Within r2SCAN meta-GGA, Co3Zn4 (R-3m, #166) is found to have a crystal density of 8.38 g/cm3, a formation energy with respect to competing phases of 107 meV per atom, an atomization energy per atom of 2.82 eV atom⁻¹ and a DOS(EF) of 0.46 per eV per atom.

Within r2SCAN meta-GGA, BeSiN2 (P-4m2, #115) is found to have a crystal density of 3.27 g/cm3, a formation energy with respect to competing phases of 9 meV per atom and an atomization energy per atom of 5.90 eV atom⁻¹. Measurements on BeSiN2 (wurtzite, P63mc) find a density of 3.12 g/cm³ (pycnometric).

Ga2O2(SeO3) (P21/c) was studied in r2SCAN+rVV10, where its crystal density equals 5.45 g/cm3, its formation energy with respect to competing phases equals -15 meV per atom and its atomization energy per atom equals 4.52 eV atom⁻¹.

Within r2SCAN meta-GGA, Hf2Nb2Fe7Rh (R3m, #160) is found to have a crystal density of 10.00 g/cm3, a formation energy with respect to competing phases of 46 meV per atom, an atomization energy per atom of 5.50 eV atom⁻¹ and a DOS(EF) of 0.66 per eV per atom.

Within r2SCAN meta-GGA, FeCoGe2 (R3m, #160) is found to have a crystal density of 7.07 g/cm3, a formation energy with respect to competing phases of 94 meV per atom, an atomization energy per atom of 4.31 eV atom⁻¹ and a DOS(EF) of 0.28 per eV per atom.

Within r2SCAN meta-GGA, BaYCuO3 (Pnma, #62) is found to have a crystal density of 5.33 g/cm3 and an atomization energy per atom of 5.74 eV atom⁻¹.

Within r2SCAN meta-GGA, YFe8Co4 (I4/mmm) is found to have a crystal density of 7.64 g/cm3, a formation energy with respect to competing phases of 61 meV per atom, an atomization energy per atom of 4.73 eV atom⁻¹ and a DOS(EF) of 0.59 per eV per atom.

Within r2SCAN meta-GGA, Zr2SiN4 (Pmma) is found to have a crystal density of 5.33 g/cm3, a formation energy with respect to competing phases of 80 meV per atom, an atomization energy per atom of 6.58 eV atom⁻¹ and a DOS(EF) of 0.10 per eV per atom.

KCu2Ni2S3 (P4mm) was studied in r2SCAN meta-GGA, where its crystal density equals 4.73 g/cm3, its formation energy with respect to competing phases equals 74 meV per atom, its atomization energy per atom equals 3.87 eV atom⁻¹ and its DOS(EF) equals 0.54 per eV per atom.

Within r2SCAN meta-GGA, NbGe5 (P2/c, #13) is found to have a crystal density of 6.43 g/cm3, a formation energy with respect to competing phases of 138 meV per atom, an atomization energy per atom of 4.33 eV atom⁻¹ and a DOS(EF) of 0.25 per eV per atom.

Within r2SCAN+U, Cu4Fe2O5 (Pc) is found to have a crystal density of 4.80 g/cm3 and a formation energy with respect to competing phases of 100 meV per atom.

CuV2S4 (F-43m, #216) was studied in r2SCAN meta-GGA, where its crystal density equals 4.09 g/cm3, its formation energy with respect to competing phases equals 13 meV per atom and its atomization energy per atom equals 4.58 eV atom⁻¹. Experimentally, CuV2S4 (spinel, Fd-3m) has a density of 4.12 g/cm³ (X-ray density).

Within r2SCAN meta-GGA, Mg3O2 (P-3m1) is found to have a crystal density of 2.97 g/cm3, a formation energy with respect to competing phases of 24 meV per atom, an atomization energy per atom of 4.52 eV atom⁻¹ and a DOS(EF) of 0.07 per eV per atom.

Within r2SCAN meta-GGA, BaZnW2Te6 (Cmcm, #63) is found to have a crystal density of 6.79 g/cm3, a formation energy with respect to competing phases of 265 meV per atom, an atomization energy per atom of 3.65 eV atom⁻¹ and a DOS(EF) of 0.42 per eV per atom.

Within r2SCAN meta-GGA, MgGa2GeN4 (R3m, #160) is found to have a crystal density of 5.19 g/cm3, a formation energy with respect to competing phases of 155 meV per atom and an atomization energy per atom of 4.34 eV atom⁻¹.

Within r2SCAN meta-GGA, Au5Ge3F (P-62m) is found to have a crystal density of 13.05 g/cm3, a formation energy with respect to competing phases of 258 meV per atom, an atomization energy per atom of 3.40 eV atom⁻¹ and a DOS(EF) of 0.34 per eV per atom.

Within r2SCAN+rVV10, NiTe7O15 (P1, #1) is found to have a crystal density of 5.72 g/cm3, a formation energy with respect to competing phases of 91 meV per atom and an atomization energy per atom of 3.88 eV atom⁻¹.

ordered Mg0.4Cd0.6S (C2/m, #12) was studied in r2SCAN+rVV10, where its crystal density equals 4.75 g/cm3, its formation energy with respect to competing phases equals 43 meV per atom and its atomization energy per atom equals 3.41 eV atom⁻¹.

Within r2SCAN meta-GGA, CuGe2N3 (Cmc21, #36) is found to have a crystal density of 5.70 g/cm3 and an atomization energy per atom of 4.36 eV atom⁻¹.

Ta4Si3 (Cmcm, #63) was studied in r2SCAN meta-GGA, where its crystal density equals 12.22 g/cm3, its formation energy with respect to competing phases equals 220 meV per atom, its atomization energy per atom equals 6.96 eV atom⁻¹ and its DOS(EF) equals 0.30 per eV per atom.

InTiIrO5 (Pnma) was studied in r2SCAN+U, where its crystal density equals 8.05 g/cm3 and its formation energy with respect to competing phases equals 81 meV per atom.

Na2MgSc2Te5 (P3m1, #156) was studied in r2SCAN+rVV10, where its crystal density equals 4.69 g/cm3, its formation energy with respect to competing phases equals 20 meV per atom and its atomization energy per atom equals 3.82 eV atom⁻¹.

FeIn2SiSe6 (P-4, #81) was studied in r2SCAN+rVV10, where its crystal density equals 4.92 g/cm3, its formation energy with respect to competing phases equals 36 meV per atom and its atomization energy per atom equals 3.66 eV atom⁻¹.

Within r2SCAN+rVV10, V2SiSe5 (R-3m) is found to have a crystal density of 5.25 g/cm3, a formation energy with respect to competing phases of 144 meV per atom, an atomization energy per atom of 4.20 eV atom⁻¹ and a DOS(EF) of 0.41 per eV per atom.